Calculated properties

Q: What does r2SCAN with HSE06 band edges give for the B_i defect in PbB4O7 [Pmn2_1, #31] (remark: further charges may be stable)?
A: The no-phonon line energy for hole trapping by the defect in charge state +2 is 3.58 eV, the lattice relaxation energy for hole capture by the +2 charge state is 1.46 eV, the average phonon energy ⟨ħω⟩ for hole trapping at a defect of charge +2 is 87 meV, the lower-bound estimate of the Huang–Rhys parameter S for hole trapping in charge state +2 is 16.7, the classical barrier for nonradiative hole capture in charge state +2 is 0.77 eV and the PL peak position for radiative hole capture by the +2 charge state is 2.12 eV.

Q: What does r2SCAN+rVV10 with HSE06 band edges give for the Se_i defect in ordered Sr0.5Ca0.5Se [P4/nmm, #129]?
A: The ZPL of the conduction-band-to-defect transition (initial charge state +1) is 2.66 eV, the lattice reorganization energy λ (e⁻ capture, initial q = +1) is 0.36 eV, the mean phonon energy ħω for electron capture at q = +1 is 24 meV, the Huang–Rhys factor S (lower bound, electron capture, q = +1) is 15.1, the classical electron capture barrier ΔEb (initial charge +1) is 3.64 eV and the emission peak energy for radiative electron capture in charge state +1 is 2.29 eV.

Task: estimate the r2SCAN with HSE06 band edges result for the N_O defect in SrSeO3 [P2_1/m, #11] (site 2e at 0.83 0.25 0.89).
Answer: ZPL of the conduction-band-to-defect transition (initial charge state 0) 3.10 eV, lattice reorganization energy λ (e⁻ capture, initial q = 0) 0.92 eV, mean phonon energy ħω for electron capture at q = 0 52 meV, Huang–Rhys factor S (lower bound, electron capture, q = 0) 17.8, classical electron capture barrier ΔEb (initial charge 0) 1.30 eV and emission peak energy for radiative electron capture in charge state 0 2.18 eV

Task: estimate the r2SCAN+rVV10 with HSE06 band edges result for the Ni_Mg defect in ordered MgBr0.5Cl1.5 [R-3m, #166] (site 9e at 0.5 0 0).
Answer: no-phonon line energy for hole trapping by the defect in charge state -1 4.66 eV, lattice relaxation energy for hole capture by the -1 charge state 0.89 eV, average phonon energy ⟨ħω⟩ for hole trapping at a defect of charge -1 24 meV, lower-bound estimate of the Huang–Rhys parameter S for hole trapping in charge state -1 36.6, classical barrier for nonradiative hole capture in charge state -1 4.01 eV and PL peak position for radiative hole capture by the -1 charge state 3.77 eV